Calculated properties

- W3Ta [No. 10]: r2SCAN nearest-neighbour bond length d(Ta–W) 2.76 angstrom, smallest tungsten–tungsten separation d_min 2.76 angstrom
- Sr2AgAu4Ga3 [P-4m2]: r2SCAN nearest-neighbour bond length d(Au–Ga) 2.54 angstrom, nearest-neighbour bond length d(Ag–Au) 2.72 angstrom, nearest-neighbour bond length d(Sr–Au) 3.39 angstrom
- MgGaRhO4 [Imma]: r2SCAN nearest-neighbour bond length d(Ga–O) 1.84 angstrom, nearest-neighbour bond length d(Mg–O) 2.04 angstrom, nearest-neighbour bond length d(Rh–O) 2.05 angstrom
- CdK2RbH5 [No. 140]: r2SCAN nearest-neighbour bond length d(Cd–H) 1.83 angstrom, nearest-neighbour bond length d(K–H) 2.74 angstrom, nearest-neighbour bond length d(Rb–H) 2.96 angstrom
- CeKI4 [No. 12]: r2SCAN+rVV10 nearest-neighbour bond length d(Ce–I) 3.09 angstrom, nearest-neighbour bond length d(K–I) 3.47 angstrom
- PuNp2Ba3O9 [No. 12]: r2SCAN nearest-neighbour bond length d(Pu–O) 2.19 angstrom, nearest-neighbour bond length d(Np–O) 2.20 angstrom, nearest-neighbour bond length d(Ba–O) 2.72 angstrom
- PdNb8 [No. 139]: r2SCAN smallest niobium–niobium separation d_min 2.83 angstrom, nearest-neighbour bond length d(Nb–Pd) 2.84 angstrom
- SnCs3Ge2Cl9 [No. 164]: r2SCAN+rVV10 nearest-neighbour bond length d(Ge–Cl) 2.61 angstrom, nearest-neighbour bond length d(Sn–Cl) 2.75 angstrom, nearest-neighbour bond length d(Cs–Cl) 3.73 angstrom
- CoRhGaAl [F-43m]: r2SCAN nearest-neighbour bond length d(Co–Al) 2.54 angstrom, nearest-neighbour bond length d(Co–Ga) 2.54 angstrom, nearest-neighbour bond length d(Rh–Ga) 2.54 angstrom
- HfRhP [P21/m]: r2SCAN nearest-neighbour bond length d(Rh–P) 2.38 angstrom, nearest-neighbour bond length d(Hf–P) 2.66 angstrom
- Nb4C2SbS [P-6m2]: r2SCAN nearest-neighbour bond length d(Nb–C) 2.20 angstrom, nearest-neighbour bond length d(Nb–S) 2.61 angstrom, nearest-neighbour bond length d(Nb–Sb) 2.92 angstrom
- Sc2EuO4 [No. 227]: r2SCAN nearest-neighbour bond length d(Sc–O) 2.14 angstrom, nearest-neighbour bond length d(Eu–O) 2.30 angstrom
- rutile-type CaBr2: r2SCAN+rVV10 nearest-neighbour bond length d(Ca–Br) 2.88 angstrom
- InSnO2F [P4mm]: r2SCAN+rVV10 nearest-neighbour bond length d(In–F) 2.04 angstrom, nearest-neighbour bond length d(In–O) 2.11 angstrom, nearest-neighbour bond length d(Sn–O) 2.31 angstrom
- RbGeVSe3 [P21/m]: r2SCAN+rVV10 nearest-neighbour bond length d(Ge–Se) 2.41 angstrom, nearest-neighbour bond length d(V–Se) 2.44 angstrom, nearest-neighbour bond length d(Rb–Ge) 3.41 angstrom
- Pt4Fe3V2 [No. 12]: r2SCAN smallest iron–iron separation d_min 2.60 angstrom, nearest-neighbour bond length d(V–Fe) 2.62 angstrom, nearest-neighbour bond length d(Fe–Pt) 2.64 angstrom
- C2H8N6NiS2 [P21/c]: r2SCAN+rVV10 nearest-neighbour bond length d(N–H) 1.01 angstrom, nearest-neighbour bond length d(C–N) 1.30 angstrom, nearest-neighbour bond length d(C–S) 1.76 angstrom, nearest-neighbour bond length d(Ni–N) 1.90 angstrom
- InCdRbCl6 [No. 149]: r2SCAN+rVV10 nearest-neighbour bond length d(In–Cl) 2.53 angstrom, nearest-neighbour bond length d(Cd–Cl) 2.63 angstrom, nearest-neighbour bond length d(Rb–Cl) 3.23 angstrom
- SrPt2Ge2 [I4/mmm]: r2SCAN nearest-neighbour bond length d(Pt–Ge) 2.51 angstrom, nearest-neighbour bond length d(Sr–Ge) 3.35 angstrom, nearest-neighbour bond length d(Sr–Pt) 3.37 angstrom
- Sc2MnNa3Se6 [No. 12]: r2SCAN nearest-neighbour bond length d(Mn–Se) 2.55 angstrom, nearest-neighbour bond length d(Sc–Se) 2.69 angstrom, nearest-neighbour bond length d(Na–Se) 2.93 angstrom
- ordered BaGe2.5Si1.5O9 [No. 174]: r2SCAN nearest-neighbour bond length d(Si–O) 1.61 angstrom, nearest-neighbour bond length d(Ge–O) 1.73 angstrom, nearest-neighbour bond length d(Ba–O) 2.74 angstrom
- Y2CuGe4O12 [P-1]: r2SCAN+U nearest-neighbour bond length d(Ge–O) 1.73 angstrom, nearest-neighbour bond length d(Cu–O) 1.96 angstrom, nearest-neighbour bond length d(Y–O) 2.25 angstrom
- Rh3Co2 [No. 12]: r2SCAN smallest cobalt–cobalt separation d_min 2.51 angstrom, nearest-neighbour bond length d(Co–Rh) 2.54 angstrom
- Y2Pd3AlGe4 [P-4m2]: r2SCAN nearest-neighbour bond length d(Pd–Ge) 2.43 angstrom, nearest-neighbour bond length d(Al–Ge) 2.58 angstrom, nearest-neighbour bond length d(Y–Ge) 3.07 angstrom
- PrMgSn [I4/mmm]: r2SCAN nearest-neighbour bond length d(Mg–Sn) 3.13 angstrom, nearest-neighbour bond length d(Pr–Sn) 3.25 angstrom
- Fe5Si3 [No. 65]: r2SCAN nearest-neighbour bond length d(Fe–Si) 2.35 angstrom, smallest iron–iron separation d_min 2.39 angstrom
- GaAg3Se3 [No. 14]: r2SCAN nearest-neighbour bond length d(Ga–Se) 2.38 angstrom, nearest-neighbour bond length d(Ag–Se) 2.58 angstrom
- GaCa2Ba [No. 63]: r2SCAN nearest-neighbour bond length d(Ca–Ga) 3.08 angstrom, nearest-neighbour bond length d(Ba–Ga) 3.45 angstrom
- Y3Rh7Pt2 [R-3m]: r2SCAN smallest rhodium–rhodium separation d_min 2.61 angstrom, nearest-neighbour bond length d(Rh–Pt) 2.66 angstrom, nearest-neighbour bond length d(Y–Rh) 3.00 angstrom, nearest-neighbour bond length d(Y–Pt) 3.03 angstrom
- CaLaGaGe [Amm2]: r2SCAN nearest-neighbour bond length d(Ga–Ge) 2.63 angstrom, nearest-neighbour bond length d(Ca–Ga) 3.16 angstrom, nearest-neighbour bond length d(La–Ge) 3.18 angstrom
- hexagonal NdO3H3: r2SCAN nearest-neighbour bond length d(O–H) 0.96 angstrom, nearest-neighbour bond length d(Nd–O) 2.51 angstrom
- CuCoHf2 [No. 123]: r2SCAN nearest-neighbour bond length d(Hf–Co) 2.75 angstrom, nearest-neighbour bond length d(Hf–Cu) 2.79 angstrom